| crystal | symmetry | method | V/N [Å^3/atom] |
|---|---|---|---|
| Ta2MnRu | Fm-3m | DFT-PBEsol | 15 |
| Fe2RuCo3Ga6 | C2/m | DFT-PBEsol | 12 |